cubic BAs (F-43m), Mo on B's site, neutral, 1 unpaired electron, 1e20 defects/cm³ | r²SCAN + T-matrix and Boltzmann transport (remark: this method missed its lab check; leaves out scattering by the defect's spin or reorientation; rough, as its electronic state depends on the k-points) | average rate of phonon scattering by defects at 1.5 THz from bond-stiffness changes alone: 0.57 ns⁻¹ | average rate of phonon scattering by defects at 2 THz from bond-stiffness changes alone: 1.9 ns⁻¹ | average rate of phonon scattering by defects at 3 THz from bond-stiffness changes alone: 17 ns⁻¹ | average rate of phonon scattering by defects at 4 THz from bond-stiffness changes alone: 150 ns⁻¹ | average rate of phonon scattering by defects at 6 THz from bond-stiffness changes alone: 74 ns⁻¹ | average rate of phonon scattering by defects at 8 THz from bond-stiffness changes alone: 43 ns⁻¹
hexagonal gallium nitride, La dopant on a Ga site (La_Ga), charge state +1, 1 unpaired electron, free-carrier scattering neglected, defect concentration 1 × 10²⁰ cm⁻³ | HSE06 (partly with r²SCAN force constants) + T-matrix and Boltzmann transport (remark: the same calculation in r2SCAN missed its lab check on dopants that give free carriers; the defect's scattering is probably a little low; leaves out scattering by the defect's spin or reorientation; rough, as its electronic state depends on the k-points) | average rate of phonon scattering by defects at 1 THz from bond-stiffness changes alone: 0.53 ns⁻¹ | average rate of phonon scattering by defects at 1.5 THz from bond-stiffness changes alone: 4.0 ns⁻¹ | average rate of phonon scattering by defects at 2 THz from bond-stiffness changes alone: 45 ns⁻¹ | average rate of phonon scattering by defects at 3 THz from bond-stiffness changes alone: 130 ns⁻¹ | average rate of phonon scattering by defects at 4 THz from bond-stiffness changes alone: 78 ns⁻¹ | average rate of phonon scattering by defects at 6 THz from bond-stiffness changes alone: 59 ns⁻¹
zinc-blende GeSi, Co dopant on a Ge site (Co_Ge), ordered model, charge q = 0, spin moment 1 μB per defect, n_def = 1×10²⁰ cm⁻³ | r²SCAN + T-matrix and Boltzmann transport (remark: this method missed its lab check; leaves out scattering by the defect's spin or reorientation; rough, as its electronic state depends on the k-points; the real, disordered material conducts heat much less well) | average rate of phonon scattering by defects at 0.5 THz from bond-stiffness changes alone: 0.24 ns⁻¹ | average rate of phonon scattering by defects at 1 THz from bond-stiffness changes alone: 6.5 ns⁻¹ | average rate of phonon scattering by defects at 1.5 THz from bond-stiffness changes alone: 130 ns⁻¹ | average rate of phonon scattering by defects at 2 THz from bond-stiffness changes alone: 190 ns⁻¹ | average rate of phonon scattering by defects at 3 THz from bond-stiffness changes alone: 66 ns⁻¹ | average rate of phonon scattering by defects at 4 THz from bond-stiffness changes alone: 69 ns⁻¹
β-Ga2O3 (C2/m), Ba on Ga's site, tetrahedral Ga site, charge -1, no free-carrier scattering, 1e20 defects/cm³ | PBEsol (partly with r²SCAN force constants) + T-matrix and Boltzmann transport (remark: the same calculation in r2SCAN missed its lab check on dopants that give free carriers; the defect's scattering is probably a little low) | average rate of phonon scattering by defects at 1.5 THz from bond-stiffness changes alone: 39 ns⁻¹ | average rate of phonon scattering by defects at 2 THz from bond-stiffness changes alone: 230 ns⁻¹ | average rate of phonon scattering by defects at 3 THz from bond-stiffness changes alone: 140 ns⁻¹ | average rate of phonon scattering by defects at 4 THz from bond-stiffness changes alone: 130 ns⁻¹ | average rate of phonon scattering by defects at 6 THz from bond-stiffness changes alone: 120 ns⁻¹
m-hafnium oxide, Cu dopant on a Hf site (Cu_Hf), defect charge -2, spin moment 1 μB, off-site Cu configuration, n_def = 1×10²⁰ cm⁻³, scattering by free carriers excluded | r²SCAN + T-matrix and Boltzmann transport (remark: this method missed its lab check on dopants that give free carriers; the defect's scattering is probably a little low; leaves out scattering by the defect's spin or reorientation; the host's anharmonic force constants fit less well than usual) | average rate of phonon scattering by defects at 1.5 THz from bond-stiffness changes alone: 12 ns⁻¹ | average rate of phonon scattering by defects at 2 THz from bond-stiffness changes alone: 82 ns⁻¹ | average rate of phonon scattering by defects at 3 THz from bond-stiffness changes alone: 71 ns⁻¹ | average rate of phonon scattering by defects at 4 THz from bond-stiffness changes alone: 75 ns⁻¹ | average rate of phonon scattering by defects at 6 THz from bond-stiffness changes alone: 96 ns⁻¹ | average rate of phonon scattering by defects at 8 THz from bond-stiffness changes alone: 99 ns⁻¹
cubic gallium antimonide, Hf dopant on a Ga site (Hf_Ga), 1E20 defects/cc, defect charge +1, free-carrier scattering off | r²SCAN + T-matrix and Boltzmann transport (remark: this method missed its lab check on dopants that give free carriers; the defect's scattering is probably a little low) | average rate of phonon scattering by defects at 0.5 THz from bond-stiffness changes alone: 0.24 ns⁻¹ | average rate of phonon scattering by defects at 1 THz from bond-stiffness changes alone: 6.8 ns⁻¹ | average rate of phonon scattering by defects at 1.5 THz from bond-stiffness changes alone: 79 ns⁻¹ | average rate of phonon scattering by defects at 2 THz from bond-stiffness changes alone: 48 ns⁻¹ | average rate of phonon scattering by defects at 3 THz from bond-stiffness changes alone: 4.9 ns⁻¹
3C-silicon carbide, Fe dopant on a Si site (Fe_Si), defect conc. 1E20/cm3, q = +2, 2 unpaired e⁻, excl. free-carrier scattering | HSE06 (partly with r²SCAN force constants) + T-matrix and Boltzmann transport (remark: the same calculation in r2SCAN missed its lab check on dopants that give free carriers; the defect's scattering is probably a little low; leaves out scattering by the defect's spin or reorientation; from a small supercell, whose images affect the defect strongly) | average rate of phonon scattering by defects at 2 THz from bond-stiffness changes alone: 0.16 ns⁻¹ | average rate of phonon scattering by defects at 3 THz from bond-stiffness changes alone: 0.86 ns⁻¹ | average rate of phonon scattering by defects at 4 THz from bond-stiffness changes alone: 2.8 ns⁻¹ | average rate of phonon scattering by defects at 6 THz from bond-stiffness changes alone: 15 ns⁻¹ | average rate of phonon scattering by defects at 8 THz from bond-stiffness changes alone: 85 ns⁻¹ | average rate of phonon scattering by defects at 12 THz from bond-stiffness changes alone: 67 ns⁻¹
ZnInGaO4 (indium gallium zinc oxide) (R3m), La dopant on a Zn site (La_Zn), modeled as ordered, q = +1 defects at 1E20/cm³, no phonon scattering by electrons or holes | PBEsol (partly with r²SCAN force constants) + T-matrix and Boltzmann transport (remark: the same calculation in r2SCAN missed its lab check on dopants that give free carriers; the defect's scattering is probably a little low; the real, disordered material conducts heat much less well) | average rate of phonon scattering by defects at 0.5 THz from bond-stiffness changes alone: 0.31 ns⁻¹ | average rate of phonon scattering by defects at 1 THz from bond-stiffness changes alone: 6.9 ns⁻¹ | average rate of phonon scattering by defects at 1.5 THz from bond-stiffness changes alone: 72 ns⁻¹ | average rate of phonon scattering by defects at 2 THz from bond-stiffness changes alone: 140 ns⁻¹
AlSb (aluminum antimonide) (F-43m), O interstitial (O_i), uncharged defects, concentration 1×10^20 cm^-3 | PBEsol (partly with r²SCAN force constants) + T-matrix and Boltzmann transport (remark: the same calculation in r2SCAN missed its lab check; from a small supercell, whose images affect the defect strongly; rough, as an atom is too loosely held to be harmonic) | average rate of phonon scattering by defects at 0.5 THz from bond-stiffness changes alone: 0.029 ns⁻¹ | average rate of phonon scattering by defects at 1 THz from bond-stiffness changes alone: 11 ns⁻¹ | average rate of phonon scattering by defects at 1.5 THz from bond-stiffness changes alone: 45 ns⁻¹ | average rate of phonon scattering by defects at 2 THz from bond-stiffness changes alone: 36 ns⁻¹ | average rate of phonon scattering by defects at 3 THz from bond-stiffness changes alone: 19 ns⁻¹
wurtzite ZnO (P63mc), V on Zn's site, charge +1, 2 unpaired electrons, no free-carrier scattering, 1e20 defects/cm³ | r²SCAN + T-matrix and Boltzmann transport (remark: this method missed its lab check on dopants that give free carriers; the defect's scattering is probably a little low; leaves out scattering by the defect's spin or reorientation) | average rate of phonon scattering by defects at 1.5 THz from bond-stiffness changes alone: 0.60 ns⁻¹ | average rate of phonon scattering by defects at 2 THz from bond-stiffness changes alone: 1.9 ns⁻¹ | average rate of phonon scattering by defects at 3 THz from bond-stiffness changes alone: 15 ns⁻¹ | average rate of phonon scattering by defects at 4 THz from bond-stiffness changes alone: 8.6 ns⁻¹
α-germanium, Pt interstitial (Pt_i), uncharged defects, concentration 1×10^20 cm^-3 | HSE06 (partly with r²SCAN force constants) + T-matrix and Boltzmann transport (remark: the same calculation in r2SCAN missed its lab check; from a small supercell, whose images affect the defect strongly; rough, as an atom is too loosely held to be harmonic) | average rate of phonon scattering by defects at 0.5 THz from bond-stiffness changes alone: 0.020 ns⁻¹ | average rate of phonon scattering by defects at 1 THz from bond-stiffness changes alone: 0.46 ns⁻¹ | average rate of phonon scattering by defects at 1.5 THz from bond-stiffness changes alone: 38 ns⁻¹ | average rate of phonon scattering by defects at 2 THz from bond-stiffness changes alone: 48 ns⁻¹ | average rate of phonon scattering by defects at 3 THz from bond-stiffness changes alone: 93 ns⁻¹ | average rate of phonon scattering by defects at 4 THz from bond-stiffness changes alone: 88 ns⁻¹
α-Al2O3 (R-3c), interstitial Fe, charge +3, 1 unpaired electron, no free-carrier scattering, 1e20 defects/cm³ | PBEsol (partly with r²SCAN force constants) + T-matrix and Boltzmann transport (remark: the same calculation in r2SCAN missed its lab check on dopants that give free carriers; the defect's scattering is probably a little low; leaves out scattering by the defect's spin or reorientation; sensitive to a small gap between the defect's levels) | average rate of phonon scattering by defects at 2 THz from bond-stiffness changes alone: 2.8 ns⁻¹ | average rate of phonon scattering by defects at 3 THz from bond-stiffness changes alone: 15 ns⁻¹ | average rate of phonon scattering by defects at 4 THz from bond-stiffness changes alone: 46 ns⁻¹ | average rate of phonon scattering by defects at 6 THz from bond-stiffness changes alone: 220 ns⁻¹ | average rate of phonon scattering by defects at 8 THz from bond-stiffness changes alone: 220 ns⁻¹ | average rate of phonon scattering by defects at 12 THz from bond-stiffness changes alone: 240 ns⁻¹
monoclinic zirconia (P21/c), Fe dopant on a Zr site (Fe_Zr), defect conc. 1E20/cm3, q = -1, 5 unpaired e⁻, excl. free-carrier scattering | r²SCAN + T-matrix and Boltzmann transport (remark: this method missed its lab check on dopants that give free carriers; the defect's scattering is probably a little low; leaves out scattering by the defect's spin or reorientation; the host's anharmonic force constants fit less well than usual) | average rate of phonon scattering by defects at 1.5 THz from bond-stiffness changes alone: 5.0 ns⁻¹ | average rate of phonon scattering by defects at 2 THz from bond-stiffness changes alone: 35 ns⁻¹ | average rate of phonon scattering by defects at 3 THz from bond-stiffness changes alone: 79 ns⁻¹ | average rate of phonon scattering by defects at 4 THz from bond-stiffness changes alone: 88 ns⁻¹ | average rate of phonon scattering by defects at 6 THz from bond-stiffness changes alone: 78 ns⁻¹ | average rate of phonon scattering by defects at 8 THz from bond-stiffness changes alone: 97 ns⁻¹
zinc-blende gallium arsenide, Au dopant on a Ga site (Au_Ga), neutral defect with 2 unpaired electrons, concentration 1 × 10²⁰ cm⁻³ | r²SCAN + T-matrix and Boltzmann transport (remark: this method missed its lab check; leaves out scattering by the defect's spin or reorientation; rough, as its electronic state depends on the k-points; sensitive to a small gap between the defect's levels) | average rate of phonon scattering by defects at 0.5 THz from bond-stiffness changes alone: 0.41 ns⁻¹ | average rate of phonon scattering by defects at 1 THz from bond-stiffness changes alone: 18 ns⁻¹ | average rate of phonon scattering by defects at 1.5 THz from bond-stiffness changes alone: 170 ns⁻¹ | average rate of phonon scattering by defects at 2 THz from bond-stiffness changes alone: 73 ns⁻¹ | average rate of phonon scattering by defects at 3 THz from bond-stiffness changes alone: 52 ns⁻¹ | average rate of phonon scattering by defects at 4 THz from bond-stiffness changes alone: 6.2 ns⁻¹
bixbyite In2O3 (Ia-3), B on In's site, C2-symmetric In site, charge +3, 1 unpaired electron, B relaxed off the site, no free-carrier scattering, 1e20 defects/cm³ | HSE06 (partly with r²SCAN force constants) + T-matrix and Boltzmann transport (remark: the same calculation in r2SCAN missed its lab check on dopants that give free carriers; the defect's scattering is probably a little low; leaves out scattering by the defect's spin or reorientation) | average rate of phonon scattering by defects at 0.5 THz from bond-stiffness changes alone: 0.14 ns⁻¹ | average rate of phonon scattering by defects at 1 THz from bond-stiffness changes alone: 2.5 ns⁻¹ | average rate of phonon scattering by defects at 1.5 THz from bond-stiffness changes alone: 16 ns⁻¹ | average rate of phonon scattering by defects at 2 THz from bond-stiffness changes alone: 67 ns⁻¹ | average rate of phonon scattering by defects at 3 THz from bond-stiffness changes alone: 150 ns⁻¹ | average rate of phonon scattering by defects at 4 THz from bond-stiffness changes alone: 130 ns⁻¹
rock-salt magnesium oxide, Zn interstitial (Zn_i), uncharged defects, concentration 1×10^20 cm^-3 | PBEsol (partly with r²SCAN force constants) + T-matrix and Boltzmann transport (remark: the same calculation in r2SCAN missed its lab check) | average rate of phonon scattering by defects at 2 THz from bond-stiffness changes alone: 6.0 ns⁻¹ | average rate of phonon scattering by defects at 3 THz from bond-stiffness changes alone: 33 ns⁻¹ | average rate of phonon scattering by defects at 4 THz from bond-stiffness changes alone: 230 ns⁻¹ | average rate of phonon scattering by defects at 6 THz from bond-stiffness changes alone: 300 ns⁻¹ | average rate of phonon scattering by defects at 8 THz from bond-stiffness changes alone: 270 ns⁻¹ | average rate of phonon scattering by defects at 12 THz from bond-stiffness changes alone: 320 ns⁻¹
β-silicon nitride, P interstitial (P_i), charge state +2, 1 unpaired electron, free-carrier scattering neglected, defect concentration 1 × 10²⁰ cm⁻³ | r²SCAN + T-matrix and Boltzmann transport (remark: this method missed its lab check on dopants that give free carriers; the defect's scattering is probably a little low; leaves out scattering by the defect's spin or reorientation; this method makes the pure crystal's conductivity far too high) | average rate of phonon scattering by defects at 2 THz from bond-stiffness changes alone: 1.1 ns⁻¹ | average rate of phonon scattering by defects at 3 THz from bond-stiffness changes alone: 18 ns⁻¹ | average rate of phonon scattering by defects at 4 THz from bond-stiffness changes alone: 14 ns⁻¹ | average rate of phonon scattering by defects at 6 THz from bond-stiffness changes alone: 45 ns⁻¹ | average rate of phonon scattering by defects at 8 THz from bond-stiffness changes alone: 72 ns⁻¹ | average rate of phonon scattering by defects at 12 THz from bond-stiffness changes alone: 110 ns⁻¹
zinc-blende indium phosphide, C interstitial (C_i), neutral defect with 2 unpaired electrons, concentration 1 × 10²⁰ cm⁻³ | PBEsol (partly with r²SCAN force constants) + T-matrix and Boltzmann transport (remark: the same calculation in r2SCAN missed its lab check; leaves out scattering by the defect's spin or reorientation) | average rate of phonon scattering by defects at 0.5 THz from bond-stiffness changes alone: 0.13 ns⁻¹ | average rate of phonon scattering by defects at 1 THz from bond-stiffness changes alone: 4.7 ns⁻¹ | average rate of phonon scattering by defects at 1.5 THz from bond-stiffness changes alone: 68 ns⁻¹ | average rate of phonon scattering by defects at 2 THz from bond-stiffness changes alone: 43 ns⁻¹ | average rate of phonon scattering by defects at 3 THz from bond-stiffness changes alone: 52 ns⁻¹